DFT results

Compound, Symmetry, Case, Theory, Remark, Result, measured
hexagonal LaSbSiO6, #188, temperature: 300, Boltzmann equation in r2SCAN, -, "isotropic average of the lattice thermal conductivity tensor at room temperature (Boltzmann transport, r2SCAN meta-GGA) 12.61 W/mK; minimum over directions of the r2SCAN lattice thermal conductivity (LTC) at room temperature 12.2 W/mK; highest-to-lowest directional ratio of lattice thermal conductivity κl at room temperature obtained by solving the BTE with r2SCAN force constants 1.05; mean phonon Γ/ω at room temperature (r2SCAN BTE) 0.92 %; fraction of the phonon thermal conductivity carried by interband tunneling at room temperature (r2SCAN BTE) 1.81 %", -
triclinic HfPbSiO5, #2, temperature: 300, Boltzmann equation in r2SCAN, -, "isotropic average of the lattice thermal conductivity tensor at room temperature (Boltzmann transport, r2SCAN meta-GGA) 2.04 W/mK; lowest principal lattice thermal conductivity at room temperature from the phonon Boltzmann equation with r2SCAN force constants 1.69 W/mK; highest-to-lowest directional ratio of lattice thermal conductivity κl at room temperature obtained by solving the BTE with r2SCAN force constants 1.48; mean relative phonon linewidth at room temperature (r2SCAN) 2.8 %; fraction of the phonon thermal conductivity carried by interband tunneling at room temperature (r2SCAN BTE) 16.98 %", -
rhombohedral Sn10Au3Ag3P12, #160, temperature: 300, Boltzmann equation in r2SCAN+rVV10, -, "isotropic average of the lattice thermal conductivity tensor at room temperature (Boltzmann transport, r2SCAN meta-GGA) 0.44 W/mK; lowest principal lattice thermal conductivity at room temperature from the phonon Boltzmann equation with r2SCAN force constants 0.42 W/mK; highest-to-lowest directional ratio of lattice thermal conductivity κl at room temperature obtained by solving the BTE with r2SCAN force constants 1.18; mean phonon Γ/ω at room temperature (r2SCAN BTE) 6.32 %; fraction of the phonon thermal conductivity carried by interband tunneling at room temperature (r2SCAN BTE) 56.99 %", -
cubic lutetium pyrogermanate, -, temperature: 300, Boltzmann equation in r2SCAN, -, "isotropic average of the lattice thermal conductivity tensor at room temperature (Boltzmann transport, r2SCAN meta-GGA) 4.02 W/mK; minimum over directions of the r2SCAN lattice thermal conductivity (LTC) at room temperature 4.00 W/mK; highest-to-lowest directional ratio of lattice thermal conductivity κl at room temperature obtained by solving the BTE with r2SCAN force constants 1.00; mean phonon Γ/ω at room temperature (r2SCAN BTE) 2.92 %; fraction of the phonon thermal conductivity carried by interband tunneling at room temperature (r2SCAN BTE) 15.61 %", -
triclinic Ca2BaGe3O9, #2, temperature: 300, Boltzmann equation in r2SCAN, -, "isotropic average of the lattice thermal conductivity tensor at room temperature (Boltzmann transport, r2SCAN meta-GGA) 2.26 W/mK; lowest principal lattice thermal conductivity at room temperature from the phonon Boltzmann equation with r2SCAN force constants 1.98 W/mK; highest-to-lowest directional ratio of lattice thermal conductivity κl at room temperature obtained by solving the BTE with r2SCAN force constants 1.30; mean relative phonon linewidth at room temperature (r2SCAN) 2.2 %; fraction of the phonon thermal conductivity carried by interband tunneling at room temperature (r2SCAN BTE) 18.37 %", -
Ga2Te3, Cc, temperature: 300, Boltzmann equation in r2SCAN+rVV10, -, "isotropic average of the lattice thermal conductivity tensor at room temperature (Boltzmann transport, r2SCAN meta-GGA) 3.30 W/mK; lowest principal lattice thermal conductivity at room temperature from the phonon Boltzmann equation with r2SCAN force constants 2.55 W/mK; highest-to-lowest directional ratio of lattice thermal conductivity κl at room temperature obtained by solving the BTE with r2SCAN force constants 1.52; mean phonon Γ/ω at room temperature (r2SCAN BTE) 1.07 %; fraction of the phonon thermal conductivity carried by interband tunneling at room temperature (r2SCAN BTE) 1.96 %", "Ga2Te3 (F-43m): thermal conductivity = 0.5 W/(m K) (lowest value, nearly temperature independent)"
hexagonal InScN2, #187, temperature: 300, Boltzmann equation in r2SCAN, -, "isotropic average of the lattice thermal conductivity tensor at room temperature (Boltzmann transport, r2SCAN meta-GGA) 30.61 W/mK; lowest principal lattice thermal conductivity at room temperature from the phonon Boltzmann equation with r2SCAN force constants 26.97 W/mK; highest-to-lowest directional ratio of lattice thermal conductivity κl at room temperature obtained by solving the BTE with r2SCAN force constants 1.40; mean relative phonon linewidth at room temperature (r2SCAN) 2.0 %; fraction of the phonon thermal conductivity carried by interband tunneling at room temperature (r2SCAN BTE) 0.57 %", -
NaGaGeAs2, R3m, temperature: 300, Boltzmann equation in r2SCAN+rVV10, -, "isotropic average of the lattice thermal conductivity tensor at room temperature (Boltzmann transport, r2SCAN meta-GGA) 5.18 W/mK; lattice thermal conductivity along the least conductive direction at room temperature (dispersion-corrected r2SCAN) 1.88 W/mK; r2SCAN+rVV10 anisotropy ratio (max/min) of the lattice thermal conductivity at room temperature 3.6; mean relative phonon linewidth at room temperature (dispersion-corrected r2SCAN) 1.5 %; fraction of the phonon thermal conductivity carried by interband tunneling at room temperature (r2SCAN BTE) 1.70 %", -
Ge3Te5S, Cc, temperature: 300, Boltzmann equation in r2SCAN, -, "isotropic average of the lattice thermal conductivity tensor at room temperature (Boltzmann transport, r2SCAN meta-GGA) 0.29 W/mK; lowest principal lattice thermal conductivity at room temperature from the phonon Boltzmann equation with r2SCAN force constants 0.18 W/mK; highest-to-lowest directional ratio of lattice thermal conductivity κl at room temperature obtained by solving the BTE with r2SCAN force constants 2.13; mean relative phonon linewidth at room temperature (r2SCAN) 4.0 %; r2SCAN coherence fraction κC/(κP + κC) at room temperature 32 %", -
monoclinic tantalum(V) oxide (Ta2O5), #12, temperature: 300, Boltzmann equation in r2SCAN, -, "isotropic average of the lattice thermal conductivity tensor at room temperature (Boltzmann transport, r2SCAN meta-GGA) 11.06 W/mK; minimum over directions of the r2SCAN lattice thermal conductivity (LTC) at room temperature 6.47 W/mK; ratio of the largest to the smallest principal lattice thermal conductivity at room temperature calculated with r2SCAN 2.7; mean relative phonon linewidth at room temperature (r2SCAN) 2.8 %; fraction of the phonon thermal conductivity carried by interband tunneling at room temperature (r2SCAN BTE) 4.11 %", "Ta2O5 (phase not stated): thermal conductivity = 0.12 W/(m K) (cross-plane, 0.5-2.0 um sputtered film on silicon)"
cubic FeTaAs, #216, temperature: 300, Boltzmann equation in r2SCAN, -, "isotropic average of the lattice thermal conductivity tensor at room temperature (Boltzmann transport, r2SCAN meta-GGA) 28.19 W/mK; lowest principal lattice thermal conductivity at room temperature from the phonon Boltzmann equation with r2SCAN force constants 28.19 W/mK; highest-to-lowest directional ratio of lattice thermal conductivity κl at room temperature obtained by solving the BTE with r2SCAN force constants 1.00; mean phonon Γ/ω at room temperature (r2SCAN BTE) 0.50 %; fraction of the phonon thermal conductivity carried by interband tunneling at room temperature (r2SCAN BTE) 0.00 %", -
CuAu-ordered copper aluminium diselenide, -, temperature: 300, Boltzmann equation in r2SCAN, -, "isotropic average of the lattice thermal conductivity tensor at room temperature (Boltzmann transport, r2SCAN meta-GGA) 8.10 W/mK; lowest principal lattice thermal conductivity at room temperature from the phonon Boltzmann equation with r2SCAN force constants 6.73 W/mK; highest-to-lowest directional ratio of lattice thermal conductivity κl at room temperature obtained by solving the BTE with r2SCAN force constants 1.31; mean relative phonon linewidth at room temperature (r2SCAN) 1.6 %; fraction of the phonon thermal conductivity carried by interband tunneling at room temperature (r2SCAN BTE) 1.00 %", -
spinel Rh2MgO4, #227, temperature: 300, Boltzmann equation in r2SCAN, -, "isotropic average of the lattice thermal conductivity tensor at room temperature (Boltzmann transport, r2SCAN meta-GGA) 55.92 W/mK; lowest principal lattice thermal conductivity at room temperature from the phonon Boltzmann equation with r2SCAN force constants 55.92 W/mK; highest-to-lowest directional ratio of lattice thermal conductivity κl at room temperature obtained by solving the BTE with r2SCAN force constants 1.00; mean phonon Γ/ω at room temperature (r2SCAN BTE) 0.46 %; fraction of the phonon thermal conductivity carried by interband tunneling at room temperature (r2SCAN BTE) 0.70 %", -
tetragonal ZnAg2SiTe4, #121, temperature: 300, Boltzmann equation in r2SCAN, -, "isotropic average of the lattice thermal conductivity tensor at room temperature (Boltzmann transport, r2SCAN meta-GGA) 1.41 W/mK; lowest principal lattice thermal conductivity at room temperature from the phonon Boltzmann equation with r2SCAN force constants 1.08 W/mK; highest-to-lowest directional ratio of lattice thermal conductivity κl at room temperature obtained by solving the BTE with r2SCAN force constants 1.46; mean phonon Γ/ω at room temperature (r2SCAN BTE) 3.83 %; fraction of the phonon thermal conductivity carried by interband tunneling at room temperature (r2SCAN BTE) 7.42 %", -
cubic Lu4C3, #220, temperature: 300, Boltzmann equation in r2SCAN, -, "isotropic average of the lattice thermal conductivity tensor at room temperature (Boltzmann transport, r2SCAN meta-GGA) 5.25 W/mK; lowest principal lattice thermal conductivity at room temperature from the phonon Boltzmann equation with r2SCAN force constants 5.25 W/mK; highest-to-lowest directional ratio of lattice thermal conductivity κl at room temperature obtained by solving the BTE with r2SCAN force constants 1.00; mean phonon Γ/ω at room temperature (r2SCAN BTE) 1.40 %; fraction of the phonon thermal conductivity carried by interband tunneling at room temperature (r2SCAN BTE) 8.99 %", -
monoclinic silicon ditelluride (SiTe2), #14, temperature: 300, Boltzmann equation in r2SCAN+rVV10, -, "isotropic average of the lattice thermal conductivity tensor at room temperature (Boltzmann transport, r2SCAN meta-GGA) 1.36 W/mK; lowest principal lattice thermal conductivity at room temperature from the phonon Boltzmann equation with r2SCAN force constants 0.61 W/mK; highest-to-lowest directional ratio of lattice thermal conductivity κl at room temperature obtained by solving the BTE with r2SCAN force constants 3.22; mean phonon Γ/ω at room temperature (r2SCAN BTE) 1.00 %; fraction of the phonon thermal conductivity carried by interband tunneling at room temperature (r2SCAN BTE) 4.00 %", -
tetragonal Cd4SeS3, #121, "temperature: 300, grain: 50", Boltzmann equation in r2SCAN, -, "isotropic average of the lattice thermal conductivity tensor at room temperature (Boltzmann transport, r2SCAN meta-GGA) 8.63 W/mK; lowest principal lattice thermal conductivity at room temperature from the phonon Boltzmann equation with r2SCAN force constants 8.58 W/mK; highest-to-lowest directional ratio of lattice thermal conductivity κl at room temperature obtained by solving the BTE with r2SCAN force constants 1.01; mean phonon Γ/ω at room temperature (r2SCAN BTE) 1.62 %; fraction of the phonon thermal conductivity carried by interband tunneling at room temperature (r2SCAN BTE) 1.33 %; mean phonon thermal conductivity κph at room temperature and 50 nm grain size calculated with the r2SCAN functional 2.6 W/mK", -
trigonal MoSnO2S2, #156, temperature: 300, Boltzmann equation in r2SCAN+rVV10, -, "isotropic average of the lattice thermal conductivity tensor at room temperature (Boltzmann transport, r2SCAN meta-GGA) 45.99 W/mK; lattice thermal conductivity along the least conductive direction at room temperature (dispersion-corrected r2SCAN) 1.77 W/mK; highest-to-lowest directional ratio of lattice thermal conductivity κl at room temperature obtained by solving the BTE with r2SCAN force constants 38.54; mean relative phonon linewidth at room temperature (dispersion-corrected r2SCAN) 0.6 %; fraction of the phonon thermal conductivity carried by interband tunneling at room temperature (r2SCAN BTE) 0.00 %", -
monoclinic zirconium molybdate (ZrMo2O8), #15, temperature: 300, Boltzmann equation in r2SCAN+rVV10, -, "isotropic average of the lattice thermal conductivity tensor at room temperature (Boltzmann transport, r2SCAN meta-GGA) 6.15 W/mK; lattice thermal conductivity along the least conductive direction at room temperature (dispersion-corrected r2SCAN) 2.09 W/mK; highest-to-lowest directional ratio of lattice thermal conductivity κl at room temperature obtained by solving the BTE with r2SCAN force constants 4.27; mean relative phonon linewidth at room temperature (dispersion-corrected r2SCAN) 1.8 %; fraction of the phonon thermal conductivity carried by interband tunneling at room temperature (r2SCAN BTE) 6.00 %", -
BaSr3Cu2O6, Pmm2, temperature: 300, Boltzmann equation in r2SCAN, without scattering by spins, "isotropic average of the lattice thermal conductivity tensor at room temperature (Boltzmann transport, r2SCAN meta-GGA) 5.08 W/mK; minimum over directions of the r2SCAN lattice thermal conductivity (LTC) at room temperature 3.93 W/mK; ratio of the largest to the smallest principal lattice thermal conductivity at room temperature calculated with r2SCAN 1.6", -
Sb4Te2Se, P-3m1, temperature: 300, Boltzmann equation in r2SCAN+rVV10, "without scattering by electrons; metallic, and in good metals electrons carry most of the heat; the lattice part leaves out scattering by electrons, so may be too high", "isotropic average of the lattice thermal conductivity tensor at room temperature (Boltzmann transport, r2SCAN meta-GGA) 2.99 W/mK; lowest principal lattice thermal conductivity at room temperature from the phonon Boltzmann equation with r2SCAN force constants 0.36 W/mK; r2SCAN+rVV10 anisotropy ratio (max/min) of the lattice thermal conductivity at room temperature 12.0", -
tetragonal GaInAg2Te4, #82, temperature: 300, Boltzmann equation in r2SCAN+rVV10, -, "isotropic average of the lattice thermal conductivity tensor at room temperature (Boltzmann transport, r2SCAN meta-GGA) 1.47 W/mK; lowest principal lattice thermal conductivity at room temperature from the phonon Boltzmann equation with r2SCAN force constants 1.46 W/mK; highest-to-lowest directional ratio of lattice thermal conductivity κl at room temperature obtained by solving the BTE with r2SCAN force constants 1.01; mean phonon Γ/ω at room temperature (r2SCAN BTE) 4.28 %; fraction of the phonon thermal conductivity carried by interband tunneling at room temperature (r2SCAN BTE) 5.59 %", -
CdZnSb2, P21/c, temperature: 300, Boltzmann equation in r2SCAN+rVV10, -, "isotropic average of the lattice thermal conductivity tensor at room temperature (Boltzmann transport, r2SCAN meta-GGA) 1.10 W/mK; lowest principal lattice thermal conductivity at room temperature from the phonon Boltzmann equation with r2SCAN force constants 0.99 W/mK; highest-to-lowest directional ratio of lattice thermal conductivity κl at room temperature obtained by solving the BTE with r2SCAN force constants 1.28; mean phonon Γ/ω at room temperature (r2SCAN BTE) 4.82 %; fraction of the phonon thermal conductivity carried by interband tunneling at room temperature (r2SCAN BTE) 13.87 %", -
tetragonal W2VCsN6, #88, temperature: 300, Boltzmann equation in r2SCAN, -, "isotropic average of the lattice thermal conductivity tensor at room temperature (Boltzmann transport, r2SCAN meta-GGA) 0.68 W/mK; lowest principal lattice thermal conductivity at room temperature from the phonon Boltzmann equation with r2SCAN force constants 0.63 W/mK; highest-to-lowest directional ratio of lattice thermal conductivity κl at room temperature obtained by solving the BTE with r2SCAN force constants 1.27; mean relative phonon linewidth at room temperature (r2SCAN) 6.9 %; r2SCAN coherence fraction κC/(κP + κC) at room temperature 76 %", -
monoclinic Si6Sb3As, #6, temperature: 300, Boltzmann equation in r2SCAN+rVV10, -, "isotropic average of the lattice thermal conductivity tensor at room temperature (Boltzmann transport, r2SCAN meta-GGA) 17.41 W/mK; lattice thermal conductivity along the least conductive direction at room temperature (dispersion-corrected r2SCAN) 2.84 W/mK; highest-to-lowest directional ratio of lattice thermal conductivity κl at room temperature obtained by solving the BTE with r2SCAN force constants 11.75; mean relative phonon linewidth at room temperature (dispersion-corrected r2SCAN) 0.5 %; fraction of the phonon thermal conductivity carried by interband tunneling at room temperature (r2SCAN BTE) 0.45 %", -
rhombohedral MgHfB2O6, #148, temperature: 300, Boltzmann equation in r2SCAN, -, "isotropic average of the lattice thermal conductivity tensor at room temperature (Boltzmann transport, r2SCAN meta-GGA) 9.22 W/mK; lowest principal lattice thermal conductivity at room temperature from the phonon Boltzmann equation with r2SCAN force constants 7.79 W/mK; highest-to-lowest directional ratio of lattice thermal conductivity κl at room temperature obtained by solving the BTE with r2SCAN force constants 1.27; mean phonon Γ/ω at room temperature (r2SCAN BTE) 1.22 %; fraction of the phonon thermal conductivity carried by interband tunneling at room temperature (r2SCAN BTE) 2.95 %", -
MgBe3Se4, P-43m, temperature: 300, Boltzmann equation in r2SCAN+rVV10, -, "isotropic average of the lattice thermal conductivity tensor at room temperature (Boltzmann transport, r2SCAN meta-GGA) 29.16 W/mK; lattice thermal conductivity along the least conductive direction at room temperature (dispersion-corrected r2SCAN) 29.2 W/mK; highest-to-lowest directional ratio of lattice thermal conductivity κl at room temperature obtained by solving the BTE with r2SCAN force constants 1.00; mean phonon Γ/ω at room temperature (r2SCAN BTE) 0.61 %; fraction of the phonon thermal conductivity carried by interband tunneling at room temperature (r2SCAN BTE) 0.64 %", -
cubic neodymium pyrogermanate (Nd2Ge2O7), #227, temperature: 300, Boltzmann equation in r2SCAN, -, "isotropic average of the lattice thermal conductivity tensor at room temperature (Boltzmann transport, r2SCAN meta-GGA) 5.85 W/mK; minimum over directions of the r2SCAN lattice thermal conductivity (LTC) at room temperature 5.90 W/mK; highest-to-lowest directional ratio of lattice thermal conductivity κl at room temperature obtained by solving the BTE with r2SCAN force constants 1.00; mean phonon Γ/ω at room temperature (r2SCAN BTE) 2.65 %; fraction of the phonon thermal conductivity carried by interband tunneling at room temperature (r2SCAN BTE) 10.32 %", -
rutile SnO2, P42/mnm, temperature: 300, Boltzmann equation in r2SCAN, -, "isotropic average of the lattice thermal conductivity tensor at room temperature (Boltzmann transport, r2SCAN meta-GGA) 46.08 W/mK; minimum over directions of the r2SCAN lattice thermal conductivity (LTC) at room temperature 39.2 W/mK; highest-to-lowest directional ratio of lattice thermal conductivity κl at room temperature obtained by solving the BTE with r2SCAN force constants 1.53; mean phonon Γ/ω at room temperature (r2SCAN BTE) 0.67 %; fraction of the phonon thermal conductivity carried by interband tunneling at room temperature (r2SCAN BTE) 0.33 %", "thermal conductivity = 0.302 W/(cm K) (ceramic, 310.5 K, 98 wt% SnO2, bulk density 6.56 g/cm3)"
ZnBe2Se3, P3m1, "temperature: 300, grain: 20", Boltzmann equation in r2SCAN, -, "isotropic average of the lattice thermal conductivity tensor at room temperature (Boltzmann transport, r2SCAN meta-GGA) 24.47 W/mK; lowest principal lattice thermal conductivity at room temperature from the phonon Boltzmann equation with r2SCAN force constants 16.93 W/mK; highest-to-lowest directional ratio of lattice thermal conductivity κl at room temperature obtained by solving the BTE with r2SCAN force constants 1.67; mean phonon Γ/ω at room temperature (r2SCAN BTE) 0.59 %; fraction of the phonon thermal conductivity carried by interband tunneling at room temperature (r2SCAN BTE) 0.37 %; mean phonon thermal conductivity κph at room temperature and 20 nm grain size calculated with the r2SCAN functional 5.2 W/mK", -
Zn2Te3O8, C2/c, temperature: 300, Boltzmann equation in r2SCAN, -, "isotropic average of the lattice thermal conductivity tensor at room temperature (Boltzmann transport, r2SCAN meta-GGA) 1.87 W/mK; lowest principal lattice thermal conductivity at room temperature from the phonon Boltzmann equation with r2SCAN force constants 1.57 W/mK; highest-to-lowest directional ratio of lattice thermal conductivity κl at room temperature obtained by solving the BTE with r2SCAN force constants 1.53; mean phonon Γ/ω at room temperature (r2SCAN BTE) 3.54 %; fraction of the phonon thermal conductivity carried by interband tunneling at room temperature (r2SCAN BTE) 23.02 %", -
Cs3CuSn4, Pmmn, temperature: 300, Boltzmann equation in r2SCAN, -, "isotropic average of the lattice thermal conductivity tensor at room temperature (Boltzmann transport, r2SCAN meta-GGA) 0.41 W/mK; lowest principal lattice thermal conductivity at room temperature from the phonon Boltzmann equation with r2SCAN force constants 0.25 W/mK; highest-to-lowest directional ratio of lattice thermal conductivity κl at room temperature obtained by solving the BTE with r2SCAN force constants 2.73; mean relative phonon linewidth at room temperature (r2SCAN) 4.7 %; r2SCAN coherence fraction κC/(κP + κC) at room temperature 14 %", -